Within PBEsol, Mn substituting for Ti in Sr2TiNbO6 (P4/mmm) (1 in 4) (remark: doubtful: the cell isn't fully relaxed) is found to have a substitution energy of 4.2 eV. A freestanding sheet of ordered ThSe0.5S2.5 (Pm) (2-layer) was studied in rVV10, where its directional harmonic mean hole mass ⟨1/m_h*⟩⁻¹ equals 0.826 mₑ. Within PBE, cadmium sulfide (CdS) (P-3m1) is found to have a theoretical widest DOS gap near the Fermi level E_F of 0.545 eV and a theoretical E_LUMO − E_HOMO of 0.545 eV. In experiments on CdS (greenockite, P63mc), the band gap is 2.4 eV. A Sb_S center (site 2 of 3) in WMo3S3Se5 (P3m1) (on 1 of 9 sublattice sites) was studied in r²SCAN+D3(BJ), where its theoretical widest DOS gap near the Fermi level E_F equals 0.638 eV and its theoretical E_LUMO − E_HOMO equals 0.000 eV. Within PET-OMat-S (machine-learned potential), ordered Ge0.5Si0.5O2 (010) (P21212) (d_slab = 9.4 Å) is found to have a surface formation energy of 1.0 J m-2. Within r2SCAN, a Fe_Co center in costibite CoSbS (on 1 of 8 sublattice sites) (remark: doubtful: it includes the strain energy of another functional's geometry) is found to have a substitution energy of 0.7 eV. Within RPBE, Pb3S2Se (10-10) (P-3m1) (d_slab = 3.7 Å) is found to have a conduction band minimum below the vacuum level of 3.4 eV. The (11-20) surface plane of gallium oxide (Ga2O3) (R-3) (d_slab = 5.1 Å) was studied in RPBE (remark: doubtful: it includes the strain energy of another functional's geometry), where its surface formation energy equals 0.9 J m-2. Within HSE06@PBE, a neutral O_i center in ordered Ge2.5Si0.5N4 (I-4) (28-atom supercell) is found to have a theoretical widest DOS gap near the Fermi level E_F of 3.482 eV and a theoretical E_LUMO − E_HOMO of 3.482 eV. Within PBEsol, α-CdSO4 (100) (Pmn21) (d_slab = 9.8 Å) is found to have a surface formation energy of 0.4 J m-2. Within r2SCAN, a neutral V_Hf center in barium strontium hafnium oxide (BaSrHf2O6) (Cmmm) (30-atom supercell) is found to have an average displacement of first-nearest-neighbor atoms away from the defect site of 0.113 angstrom and a max. displacement of host atoms of 0.495 angstrom. Within rev-vdW-DF2, a freestanding sheet of GeSb2Te4 (R3m) (1L nanosheet) (remark: doubtful) is found to have a valence band maximum below the vacuum level of 4.8 eV.